DFT results

compound & system & theory & remark & result \\
\hline
isolated neutral Si–Si atom pair & lowest state found, referenced to the free atoms & scalar-relativistic Hartree-Fock & not checked against measurements & V(r = 0.4 Å) 962.1 eV; V(r = 0.45 Å) 748.4 eV; V(r = 0.5 Å) 556.7 eV; V(r = 0.6 Å) 313.8 eV; V(r = 0.7 Å) 187.6 eV; V(r = 0.8 Å) 118.8 eV \\
an isolated pair of neutral Se and Lu atoms & lowest electronic state found, relative to the separate atoms & scalar-relativistic LDA & not checked against measurements & V(r = 1.4 Å) 30.11 eV; V(r = 1.5 Å) 18.22 eV; V(r = 1.6 Å) 10.03 eV; V(r = 1.8 Å) 0.462 eV; V(r = 2 Å) -3.853 eV; V(r = 2.2 Å) -5.475 eV \\
Ne + Cd system (two neutral atoms in free space) & lowest state found, referenced to the free atoms & scalar-relativistic Hartree-Fock & not checked against measurements & V(r = 1.1 Å) 57.03 eV; V(r = 1.2 Å) 36.79 eV; V(r = 1.3 Å) 23.61 eV; V(r = 1.4 Å) 15.31 eV; V(r = 1.5 Å) 10.09 eV; V(r = 1.6 Å) 6.775 eV \\
He + B system (two neutral atoms in free space) & lowest state found, referenced to the free atoms & scalar-relativistic Hartree-Fock & not checked against measurements & V(r = 0.6 Å) 23.44 eV; V(r = 0.7 Å) 13.29 eV; V(r = 0.8 Å) 7.920 eV; V(r = 0.9 Å) 5.123 eV; V(r = 1 Å) 3.705 eV; V(r = 1.1 Å) 3.013 eV \\
Mo + Re system (two neutral atoms in free space) & lowest state found, referenced to the free atoms & scalar-relativistic r2SCAN & not checked against measurements; lacks spin-orbit coupling, which matters here & V(r = 1.1 Å) 130.9 eV; V(r = 1.2 Å) 77.06 eV; V(r = 1.3 Å) 44.06 eV; V(r = 1.4 Å) 23.89 eV; V(r = 1.5 Å) 11.75 eV; V(r = 1.6 Å) 4.639 eV \\
Be + Pd system (two neutral atoms in free space) & lowest state found, referenced to the free atoms & scalar-relativistic LDA & not checked against measurements & V(r = 0.4 Å) 738.5 eV; V(r = 0.45 Å) 531.2 eV; V(r = 0.5 Å) 392.0 eV; V(r = 0.6 Å) 225.8 eV; V(r = 0.7 Å) 134.4 eV; V(r = 0.8 Å) 80.05 eV \\
N + Sc system (two neutral atoms in free space) & lowest state found, referenced to the free atoms & scalar-relativistic PBE0 & not checked against measurements & V(r = 0.1 Å) 10772.9 eV; V(r = 0.125 Å) 7558.7 eV; V(r = 0.15 Å) 5568.6 eV; V(r = 0.2 Å) 3273.3 eV; V(r = 0.25 Å) 2051.6 eV; V(r = 0.3 Å) 1356.3 eV \\
an isolated pair of neutral Co and Cu atoms & lowest electronic state found, relative to the separate atoms & scalar-relativistic Hartree-Fock & not checked against measurements & V(r = 1.2 Å) 35.08 eV; V(r = 1.3 Å) 23.20 eV; V(r = 1.4 Å) 15.50 eV; V(r = 1.5 Å) 10.40 eV; V(r = 1.6 Å) 7.023 eV; V(r = 1.8 Å) 3.175 eV \\
an isolated pair of neutral Ne and I atoms & lowest electronic state found, relative to the separate atoms & scalar-relativistic MP2 & not checked against measurements & V(r = 1.8 Å) 4.368 eV; V(r = 2 Å) 2.219 eV; V(r = 2.2 Å) 1.107 eV; V(r = 2.4 Å) 0.538 eV; V(r = 2.6 Å) 0.251 eV; V(r = 2.8 Å) 0.108 eV \\
an isolated pair of neutral C and Ta atoms & lowest electronic state found, relative to the separate atoms & scalar-relativistic MP2 & not checked against measurements & V(r = 0.5 Å) 663.2 eV; V(r = 0.6 Å) 368.1 eV; V(r = 0.7 Å) 209.5 eV \\
an isolated pair of neutral Si and Y atoms & lowest electronic state found, relative to the separate atoms & scalar-relativistic LDA & not checked against measurements & V(r = 0.5 Å) 1094.6 eV; V(r = 0.6 Å) 612.8 eV; V(r = 0.7 Å) 372.6 eV; V(r = 0.8 Å) 243.5 eV; V(r = 0.9 Å) 164.4 eV; V(r = 1 Å) 110.1 eV \\
P + Cu system (two neutral atoms in free space) & lowest state found, referenced to the free atoms & scalar-relativistic PBE0 & not checked against measurements & V(r = 0.2 Å) 8287.9 eV; V(r = 0.25 Å) 5194.7 eV; V(r = 0.3 Å) 3394.5 eV; V(r = 0.35 Å) 2287.3 eV; V(r = 0.4 Å) 1584.0 eV; V(r = 0.45 Å) 1133.4 eV \\
V + Br system (two neutral atoms in free space) & lowest state found, referenced to the free atoms & scalar-relativistic PBE0 & not checked against measurements & V(r = 1.2 Å) 49.01 eV; V(r = 1.3 Å) 31.16 eV; V(r = 1.4 Å) 19.44 eV; V(r = 1.5 Å) 11.61 eV; V(r = 1.6 Å) 6.309 eV; V(r = 1.8 Å) 0.047 eV \\
an isolated pair of neutral V and Te atoms & lowest electronic state found, relative to the separate atoms & scalar-relativistic r2SCAN & not checked against measurements & V(r = 0.3 Å) 7714.9 eV; V(r = 0.35 Å) 5208.2 eV; V(r = 0.4 Å) 3657.4 eV; V(r = 0.45 Å) 2656.1 eV; V(r = 0.5 Å) 1962.0 eV; V(r = 0.6 Å) 1074.1 eV \\
an isolated pair of neutral Na and Cl atoms & lowest electronic state found, relative to the separate atoms & scalar-relativistic LDA & not checked against measurements & V(r = 1.5 Å) 4.365 eV; V(r = 1.6 Å) 1.319 eV; V(r = 1.8 Å) -2.291 eV; V(r = 2 Å) -3.872 eV \\
an isolated pair of neutral Mg and Te atoms & lowest electronic state found, relative to the separate atoms & scalar-relativistic MP2 & not checked against measurements & V(r = 0.2 Å) 11010.4 eV; V(r = 0.25 Å) 6790.5 eV; V(r = 0.3 Å) 4518.6 eV; V(r = 0.35 Å) 3153.0 eV; V(r = 0.45 Å) 1613.9 eV; V(r = 0.5 Å) 1193.7 eV \\